According to HSE, a defect pair of a Ca atom occupying a Zr lattice site and a Sr atom occupying a Zr lattice site in monoclinic zirconium oxide (P2_1/c, monoclinic) has a net magnetic moment of the defect with charge -4 of 0 μB. At the HSE level, a defect pair of a La atom occupying a Zr lattice site and a Si atom occupying a Hf lattice site in HZO (Pc, monoclinic) (an ordered alloy) shows a net magnetic moment of the defect with charge 0 of 1 μB and a net magnetic moment of the defect with charge -1 of 0 μB.